First-principles data

| Compound | Symmetry | Case | Theory | Remark | Result |
|---|---|---|---|---|---|
| zinc orthostannate (Zn2SnO4) | P4_122 | silver on the tin site (AgSn), chemical potentials referenced to the elemental phases | rev-vdW-DF2 with HSE06 band edges | not checked against measurements | formation energy with Fermi level in mid gap 5.93 eV; most stable charge with Fermi level in mid gap 0.00 e |
| zinc-blende ZnSe | F-43m | silicon on the selenium site (SiSe), chemical potentials referenced to the elemental phases | HSE | not checked against measurements | formation energy with Fermi level in mid gap 4.55 eV; most stable charge with Fermi level in mid gap 0.00 e; formation energy with Fermi level at valence band top (charge +4) 2.76 eV; formation energy with Fermi level at valence band top (charge +2) 3.44 eV; formation energy with Fermi level at valence band top (charge 0) 4.55 eV; formation energy with Fermi level at valence band top (charge -1) 5.84 eV |
| monoclinic ZrO2 | P21/c | Sr on Zr's site, with the pure elements as reservoirs | HSE | a hybrid suits this metal reservoir poorly; not checked against measurements | formation energy with Fermi level in mid gap 4.91 eV; most stable charge with Fermi level in mid gap -2 e; formation energy with Fermi level at valence band top (charge 0) 7.57 eV; formation energy with Fermi level at valence band top (charge -2) 10.18 eV |
| HfO2 | Pca21 | Y on Hf's site, with the pure elements as reservoirs | r²SCAN with HSE06 band edges | not checked against measurements | formation energy with Fermi level in mid gap 0.50 eV; most stable charge with Fermi level in mid gap -1 e |